Simulation summary

ZrO2:Bi (12.5 cat%) in the monoclinic P21/c phase with compensating V_O on 3.12% of sites, σ = 0, single SQS configuration, Zr28Bi4O62 by r2SCAN+rVV10 (remark: not checked against measurements; the monoclinic phase is strongly distorted) => total energy difference with respect to the polar Pca2_1 polymorph -4.3 meV per formula unit
gallium phosphide (GaP), Na interstitial, lowest-energy state along the hop path by DFT-HSE06 (remark: a rival form or path lies close; not checked against measurements) => charge-state +1 relaxation volume, Fermi level pinned to the valence band edge 15.2 Å3, trace of the relaxation volume tensor for q = +1, E_F at the CBM 12.0 Å3
an adatom of Bi on free-standing monolayer 2H-MoS2 by DFT-HSE06 (remark: lacks dispersion, which matters here; not checked against measurements) => binding energy of the free neutral atom to the sheet (positive if bound) 0.05 eV
dissociation of adsorbed CHCCC into adsorbed CCCC and H on Ru(10-15) by harmonic transition-state theory on r2SCAN+rVV10//rev-vdW-DF2 (remark: the same calculation in rev-vdW-DF2 missed its lab check on barriers) => base-10 logarithm of the forward reaction rate constant in s⁻¹ at 200 °C 7.4, base-10 logarithm of the forward reaction rate constant in s⁻¹ at 300 °C 8.3, base-10 logarithm of the forward reaction rate constant in s⁻¹ at 400 °C 9.0, log10 k_b (s⁻¹ per site, unit coverages) at 300 °C 5.7
lutetium nickel carbide (Lu4Ni13C4) (Cmmm, orthorhombic), r2SCAN-relaxed structure, c < a < b by PBEsol + Boltzmann transport with a constant mean free path (remark: not checked against measurements) => three-axis-averaged transverse orbital Δρ/ρ(0) at Bℓ = 100 T nm (ℓ the mean free path) 4.1 %, three-axis-averaged transverse orbital Δρ/ρ(0) at Bℓ = 1000 T nm (ℓ the mean free path) 72 %, relative resistivity change from orbital motion in a longitudinal magnetic field, averaged over three axes at Bℓ = 100 T nm 1.5 %, relative resistivity change from orbital motion in a longitudinal magnetic field, averaged over three axes at Bℓ = 1000 T nm 22 %
gaseous AlMe(OH), name: hydroxo(methyl)aluminium by B2GP-PLYP-D3(BJ)//ωB97X-D3(BJ) (remark: not checked against measurements) => IE_v 7.41 eV, adiabatic ionisation potential (AIP) 6.55 eV, vertical EA 0.73 eV, electron affinity E(optimized neutral) − E(optimized anion) 0.97 eV, anion VDE 1.19 eV
bare β-Ga2O3(010), reaction GaCl3(py)2* + 3 H* (on O) → Ga vacancy holding 3 H + GaCl3(py)2(g) (py = pyridine) at a top Ga atom (originally bonded to 3 O), 1.37 nm² cell by HSE06-D3(BJ)//r2SCAN+rVV10 (remark: not checked against measurements; a state may be metastable; crowded by its periodic images; the surface is metastable, as it has a lower form) => energy required for desorption of the etch product 3.18 eV
Ti_2/WC(0001)-W (clean surface, W-terminated), most stable structure located, not reacted with the substrate by RPBE (remark: the same calculation in r2SCAN+rVV10 missed its lab check) => binding energy per atom relative to isolated adatoms (positive = bound) 0.08 eV, adatom detachment energy (one atom, final state an isolated adatom) 0.17 eV, formation energy per atom with respect to bulk metal 0.45 eV, average energy per atom needed to remove all atoms of the cluster from the surface to vacuum as free atoms 4.36 eV
tantalum carbide (TaC) (Fm-3m, cubic), slip by 1/2[1-10] on (110), ε_xx = ε_yy = −2%, with x and y in the plane by RPBE on r2SCAN geometries (remark: not checked against measurements) => unstable stacking fault energy γ_usf with relaxation only normal to the slip plane 1505 mJ/m²
the aqueous conversion of [Pb(C6H4O2)(H2O)2] (distorted seesaw, singlet, ligand bound by 2 phenolic O) to [Pb(C6H4O2)(H2O)] (trigonal pyramidal, singlet, ligand bound by 2 phenolic O), balanced by liquid water; ligand, in any protonation state: catecholate by PBE0-D3(BJ)/SMD//B3LYP-D4 with no outer waters (remark: not checked against measurements) => ΔG⦵ at 25 °C -6.9 kJ mol⁻¹
a-Si3N4 with 4.3 NH2/nm² and 4.3 NH/nm², reaction N-H* + GeCl4 → N-GeCl3* + HCl, 1.16 nm² surface unit cell by ωB97M-V//r2SCAN+rVV10 (remark: r2SCAN+rVV10 missed its lab check on barriers; includes a surface proton's move; its edge-sharing tetrahedra may be unusually reactive; one patch of a glass that a learned potential made; the slab has a lower form) => transition-state energy relative to the adsorbed state 0.85 eV
amorphous gallium zinc oxide with an atomic Ga:Zn ratio of 1:1, 11 non-hydroxyl O atoms (those within 4 Å of the defect) at interstitial H (charge +1; as a hydroxyl; nearest metals Ga at 2.4 Å, Ga at 2.6 Å, Zn at 2.6 Å, Zn at 2.6 Å and Zn at 2.6 Å) by DFT-r2SCAN (remark: not checked against measurements; a learned potential made the glass; includes a lasting rearrangement of the glass; without the cell's charged background, about 0.2 eV higher per unit of positive charge) => mean O 1s ΔBE (initial state, same atoms, defective minus defect-free) 0.03 eV
TaH2Cp2 adsorbed on Si-terminated TaSi2(10-12) by RPBE//rev-vdW-DF2 (remark: the same calculation in rev-vdW-DF2 missed its lab check) => formation energy w.r.t. Ta(s) + CH4(g) + H2(g) 11.72 eV
dissociation of adsorbed CH3CH2CH2 into CH3CH2CH* and H* on Si-terminated NiSi2(111) by r2SCAN+rVV10//rev-vdW-DF2 (remark: not checked against measurements) => ΔE_rxn (species adsorbed separately) 1.01 eV
a-InGaZnO (In:Ga:Zn = 1:3:2), O atom (bonded to 1 In, 1 Ga and 1 Zn at 1.83 to 2.05 Å), quenched sample no. 1, free of defects by HSE06 on r2SCAN geometries (remark: such values missed their lab check; a learned potential made the glass) => nuclear quadrupole coupling constant C_Q of ¹⁷O 5.59 MHz
wurtzite ZnO (P63mc), Br on O's site, charge +1, atom: Zn with 3 O at 1.92 to 1.93 Å and 1 Br at 2.46 Å, 2.5 Å from the defect by PBEsol ΔSCF on r2SCAN geometries (remark: such values missed their lab check, which had only other elements) => Zn 2p core-level shift (CLS) referenced to the ideal bulk crystal 0.90 eV
bare W(110), Mo(C6H6)2 adsorbed, 1.13 nm² cell, gas at 10 Pa by transition-state theory on r2SCAN+rVV10 (remark: a structure isn't fully relaxed; crowded by its periodic images; the adsorbed molecule has a nearly broken bond) => log10 of the equilibrium fractional coverage by the intact molecule at 250 °C, ignoring reactions 0.0
amorphous In-Zn oxide (In:Zn = 1:2), O atom (bonded to 4 In; 3.14 Å from the defect) at an O vacancy holding one H (charge +1; as H on metal; the missing O was bonded to 3 In and 1 Zn; nearest metals Zn at 2.1 Å, In at 2.1 Å, In at 2.6 Å, In at 3.1 Å and In at 3.2 Å) by DFT-r2SCAN (remark: such values missed their lab check; a learned potential made the glass) => nuclear quadrupole coupling constant C_Q of ¹⁷O 4.38 MHz, EFG asymmetry parameter η 0.45
single Pt atom on freestanding 1T-PtS2 monolayer with one S vacancy in the top S layer, saddle-point geometry for through-sheet diffusion by r2SCAN+rVV10 => distortion energy of the sheet 4.03 eV
ZrSi2 (Cmcm), axes c < a < b by r2SCAN + Boltzmann transport with electron-phonon scattering (remark: this method missed its lab check on Hall coefficients for a constant mean free path; so anisotropic that a polycrystal's value can lie far from the mean) => 295 K ordinary Hall coeff. (low field, B along a, − for electrons, + for holes) -15.9 ×10⁻¹⁰ m³/C, weak-field ordinary Hall coefficient at 295 K with the magnetic field along the b axis 0.275 ×10⁻¹⁰ m³/C, low-field ordinary Hall coeff. (295 K, B ∥ c, n-type negative) -21.5 ×10⁻¹⁰ m³/C, ordinary Hall coefficient R_0 in the weak-field limit at 295 K, averaged over directions (negative for electron-like carriers) -12.4 ×10⁻¹⁰ m³/C, Hall mobility μ_H limited by electron-phonon scattering (T = 295 K, from orientationally averaged quantities) 75 cm²/Vs
intermetallic CuAl (C2/m, monoclinic), Al vacancy, 2d Wyckoff site of Al, cell setting with β = 125° by r2SCAN + defect scattering theory (remark: not checked against measurements) => Δρ_0,avg/c in the dilute limit 8.17 μΩ cm per at.%, specific residual resistivity along the a axis (dilute limit) 9.99 μΩ cm per at.%, Δρ_0,b/c in the dilute limit 6.34 μΩ cm per at.%, out-of-plane (c-axis) residual resistivity per at.%, dilute limit 7.61 μΩ cm per at.%
gas-phase reaction Ru(allyl)2(cod) → Ru(allyl)(cod) + allyl, cod: 1,5-cyclooctadiene by a collision-limit estimate on r2SCAN-D4//PBE0-D3(BJ) (remark: not checked against measurements) => log10 of the upper-bound first-order rate constant (s⁻¹) in the high-pressure limit at 200 °C -2.6, log10 of the upper-bound first-order rate constant (s⁻¹) in the high-pressure limit at 300 °C 1.6, log10 of the upper-bound first-order rate constant (s⁻¹) in the high-pressure limit at 400 °C 4.5
Si0.5Ge0.5(100)(2×1) with one F per dimer atom, etch step F2(g) → F (on a further Ge) + F (on its neighbour Si and the site's own Ge), with the surface's Si-Ge (the named bond) parted (the first reaction of F2 near the Ge-Si back bond of (*Si)2(*SiF)GeF), at a site where one Si atom starts bonded to Si at 2.35, Ge at 2.39, Ge at 2.40, Ge at 2.40 Å, 1.22 nm² cell by transition-state theory on rev-vdW-DF2//r2SCAN+rVV10 (remark: r2SCAN+rVV10 missed its lab check on barriers; another bond may react more easily; one random arrangement of the alloy) => log10 r (r in s⁻¹ per free site) from the gas phase at 1 Torr, 250 °C 4.4, log10 r (r in s⁻¹ per free site) from the gas phase at 1 Torr, 600 °C 4.0
Y + Y system (two neutral atoms in free space), lowest electronic state found, head-on collision, vs. center-of-mass energy by scalar-relativistic r2SCAN (remark: not checked against measurements) => minimum interatomic separation R_min in a collision at 1000 eV 0.644 Å, minimum interatomic separation R_min in a collision at 3000 eV 0.462 Å
OH-terminated α-cristobalite SiO2(101), 4.9 single SiOH/nm², reaction O-Hf(C5H5)(NMe2)(OH)* + H2O → O-Hf(C5H5)(OH)2* + HNMe2 (co-reactant's ligand exchange; following O-H* + HfCp(NMe2)3 → O-Hf(C5H5)(NMe2)2* + HNMe2 and then O-Hf(C5H5)(NMe2)2* + H2O → O-Hf(C5H5)(NMe2)(OH)* + HNMe2; the grafted Hf is bonded to one O of the surface), surface cell area 1.63 nm² by ωB97M-V//r2SCAN+rVV10 (remark: not checked against measurements) => precursor-state adsorption energy before reaction (negative = bound) -0.66 eV, overall reaction energy, from separated reactants to separated products -0.55 eV, pre-desorption reaction energy, from separated reactants to adsorbed products -1.39 eV, ΔE_des of the gaseous product 0.84 eV
molybdenum silicide (MoSi2) (I4/mmm, tetragonal), C11b phase, under uniaxial compressive stress along [110] by RPBE (remark: past the first instability in r2SCAN) => true stress in compression at 20% strain 66.5 GPa
a-InGaZnO4 with 6.9 OH/nm², reaction O-H* + Ta(NtBu)(NEt2)3 → O-Ta(NtBu)(NEt2)2* + HNEt2 (first ligand exchange), surface cell area 1.16 nm² by transition-state theory on rev-vdW-DF2//r2SCAN+rVV10 (remark: r2SCAN+rVV10 missed its lab check on barriers; crowded by its periodic images; one patch of a glass that a learned potential made) => log10(k/s⁻¹) from the adsorbed state at 100 °C 9.6, log10(k/s⁻¹) from the adsorbed state at 200 °C 10.1, log10(k/s⁻¹) from the adsorbed state at 300 °C 10.3, log10(k/s⁻¹) from the adsorbed state at 400 °C 10.5
aqueous cleavage of the Zn-O bond of Zn(OH)(H2O)2-OZn(OH)(H2O)2 (a cluster model of an oxide of In, Ga, Zn or Sn, such as IGZO or ITO) by NH2OH (by its O), pathway with the entering group first bound to the metal, at 1 M etchant with 3 more explicit waters by ωB97M-V/SMD//B3LYP-D4 (remark: this method missed its lab check; includes the metal's uptake of water; the metal may hold too few waters; forms with a further bridge, which can be much lower, were left out) => reactant complex (RC) electronic energy relative to infinitely separated reactants -83.0 kJ mol⁻¹, ΔE_elec of TS1 (Zn-O formation) vs. separated reactants -55.3 kJ mol⁻¹, electronic energy, with respect to the isolated reactants, of the intermediate with the bond unbroken and a new group other than H2O bound to the metal centre -81.2 kJ mol⁻¹, ΔE_elec of the Zn–O bond-breaking transition state TS2 vs. separated reactants -49.1 kJ mol⁻¹, E_elec(PC) rel. to isolated reactants -53.4 kJ mol⁻¹
Sc-substituted polar orthorhombic ZrO2 with Sc on 6.25% of cation sites and 1.56% of the O sites vacant to compensate it, polar-phase (111) in-plane lattice, ε_∥ = -3%, this phase in its lowest-energy epitaxial orientation, single quasirandom Zr30Sc2O63 supercell by r2SCAN+rVV10 => volume/cation 32.77 Å3, mean biaxial stress (tension positive) -12.4 GPa
RuCl2⁻ + Cl dissociation channel of electron attachment to an isolated RuCl3 molecule by r2SCAN-D4//ωB97X-D3(BJ) (remark: not checked against measurements) => 0 K thermochemical limit for the reaction 0.32 eV
isolated Zn atom dissolved interstitially in a-C:H (H atomic fraction 36%), q = 0 e, averaged over the simulation cells by PBEsol on r2SCAN geometries (remark: not checked against measurements; the glass is a bond-switching model; a lower path may be missing) => barrier to diffuse 10 Å from its lowest-energy site 1.72 eV
gaseous B(OMe), name: methoxoboron by r2SCAN-D4//ωB97X-D3(BJ) (remark: not checked against measurements) => IE_v 8.99 eV, adiabatic ionisation potential (AIP) 8.68 eV